Cl-terminated Si(100)-(2×1) (one Cl per dimer atom), surface Si atom (bonded to 3 Si, and to N of the adsorbate; 1.8 Å below the adsorbate-free surface's top heavy atom; one of 2 alike) beside reacted Sn(NMe2)4 (split into C4H12Cl2N2Sn (with Cl2 from the slab, with no bond to the surface) and 2 × C2H6N (on Si)), surface coverage 0.85 nm⁻² by PBEsol ΔSCF on r2SCAN+rVV10 geometries (remark: its lab check passed, but had no case like this; other products may be lower) => Si 2p3/2 core ionization energy (relative to the vacuum level of the surface with no adsorbate, calibrated using one experimental peak) 105.44 eV, Si 2p3/2 BE shift from the substrate signal 0.44 eV
clean (110) surface of NiAl, Si atom (bonded to 2 H and 2 N, and to 2 Ni of the surface) of intact adsorbed SiH2(NMe2)2, surface coverage 1.08 nm⁻² by r2SCAN ΔSCF on r2SCAN+rVV10 geometries (remark: its lab check passed, but had no case like this) => Si 2p3/2 binding energy (referenced to the Fermi level, calibrated to one measured line) 100.97 eV
clean (100) surface of TiN, Si atom (bonded to 4 H, and to N of the surface) of intact adsorbed SiH4, surface coverage 0.86 nm⁻² by PBEsol ΔSCF on r2SCAN+rVV10 geometries (remark: its lab check passed, but had no case like this) => Si 2p3/2 binding energy (referenced to the Fermi level, calibrated to one measured line) 101.28 eV
dried amorphous SiO2 substrate with exposed, strained silicon sites and 1.4 × 10¹⁴ free OH groups per cm² by HSE06 ΔSCF on r2SCAN+rVV10 geometries (remark: its lab check passed, but had no case like this; one small patch, and a learned potential made the glass; the surface is metastable, as it has a lower form) => interior Si 2p3/2 BE (depth ≈ 5 Å, vs. E_vac, one-point calibration to experiment) 108.85 eV, interior O 1s BE (depth ≈ 5 Å, vs. E_vac, one-point calibration to experiment) 538.16 eV
Mo(110)-(2×1)-O (θ = 1/2, 3-fold hollow sites), Si atom (bonded to 3 C and Cl) of intact adsorbed SiMe3Cl, surface coverage 0.89 nm⁻² by PBEsol ΔSCF on r2SCAN+rVV10 geometries (remark: its lab check passed, but had no case like this; at best metastable, as a reacted form is lower) => Si 2p3/2 binding energy (referenced to the Fermi level, calibrated to one measured line) 101.28 eV
bare alpha-Al2O3 (0001), Si atom (bonded to 2 H and 2 Cl) of intact adsorbed SiH2Cl2, surface coverage 0.73 nm⁻² by r2SCAN ΔSCF on r2SCAN+rVV10 geometries (remark: its lab check passed, but had no case like this; at best metastable, as a reacted form is lower) => Si 2p3/2 core ionization energy (relative to the vacuum level of the surface with no adsorbate, calibrated using one experimental peak) 108.60 eV
hydrogen-passivated Si0.5Ge0.5(100)-2×1 surface (one H on each dimer atom), surface Si atom (bonded to H and 2 Ge, and to Cl of the adsorbate; 0.8 Å above the adsorbate-free surface's top heavy atom) beside reacted ClF3 (split into Cl (on Si) and 3 × F (on Si)), surface coverage 0.82 nm⁻² by HSE06 ΔSCF on r2SCAN+rVV10 geometries (remark: one random arrangement of the alloy; other products may be lower) => Si 2p3/2 core ionization energy (relative to the vacuum level of the surface with no adsorbate, calibrated using one experimental peak) 105.04 eV, Si 2p3/2 BE shift from the substrate signal 1.04 eV
bare (0001)-oriented β-Si3N4 surface, Si atom (bonded to 4 Cl, and to N of the surface) of intact adsorbed SiCl4, surface coverage 0.67 nm⁻² by r2SCAN ΔSCF on r2SCAN+rVV10 geometries (remark: its lab check passed, but had no case like this; the surface is metastable, as it has a lower form; at best metastable, as a reacted form is lower; less sure, as electrons probably drifted into a level that the hole pulls down) => Si 2p3/2 core ionization energy (relative to the vacuum level of the surface with no adsorbate, calibrated using one experimental peak) 109.82 eV, Si 2p3/2 BE shift from the substrate signal 3.01 eV, final-state contribution to the Si 2p3/2 core-level shift relative to the substrate peak -0.57 eV
bare (010) surface of NiSi (space group Pnma, b < a and b < c), Si atom (in Cl4Si2; bonded to 2 Cl and Si, and to Si of the surface) of reacted Si2Cl6 (split into Cl4Si2 (on Ni and Si) and 2 × Cl (on Si)), surface coverage 0.89 nm⁻² by r2SCAN ΔSCF on r2SCAN+rVV10 geometries (remark: its lab check passed, but had no case like this; the thin slab distorts; the surface is metastable, as it has a lower form; other products may be lower) => Si 2p3/2 binding energy (referenced to the Fermi level, calibrated to one measured line) 100.92 eV, Si 2p3/2 BE shift from the substrate signal 1.35 eV, Si 2p3/2 core-level shift excluding final-state screening, relative to the same line of the substrate 0.93 eV, final-state contribution to the Si 2p3/2 core-level shift relative to the substrate peak 0.42 eV
bare Rh(111), Si atom (in BrSi; bonded to Br, and to 3 Rh of the surface) of reacted SiBr4 (split into BrSi (on Rh) and 3 × Br (on Rh)), coverage 1.01 per nm² by PBEsol ΔSCF on r2SCAN+rVV10 geometries (remark: its lab check passed, but had no case like this; other products may be lower) => Si 2p3/2 binding energy (referenced to the Fermi level, calibrated to one measured line) 99.82 eV
(0001) face of GaN with three quarters of its outermost gallium atoms bound to OH and the remainder to H2O, Si atom (in C3H9Si; bonded to 3 C, and to O of the surface) of the adsorbed product of the step O-H* + SiMe3(NMe2) → O-SiMe3* + HNMe2, surface coverage 0.95 nm⁻² by PBEsol ΔSCF on r2SCAN+rVV10 geometries (remark: its lab check passed, but had no case like this; the slab has an unscreened polarization field; the surface is metastable, as it has a lower form; the slab's own field lowers the top's lines by roughly 0.2 eV against the substrate's; the product may have lower forms) => Si 2p3/2 core ionization energy (relative to the vacuum level of the surface with no adsorbate, calibrated using one experimental peak) 105.23 eV
bare (001) surface of C54-TiSi2, surface Si atom (bonded to 4 Ti and 3 Si, and to Ge of the adsorbate; 0.1 Å below the adsorbate-free surface's top heavy atom; one of 2 alike) beside intact adsorbed GeH4, surface coverage 0.64 nm⁻² by RPBE ΔSCF on r2SCAN+rVV10 geometries (remark: its lab check passed, but had no case like this; the thin slab distorts; the surface is metastable, as it has a lower form; partly dissociated, with a bond stretched by over 18%; at best metastable, as a reacted form is lower) => Si 2p3/2 binding energy (referenced to the Fermi level, calibrated to one measured line) 99.18 eV, Si 2p3/2 BE shift from the substrate signal 0.10 eV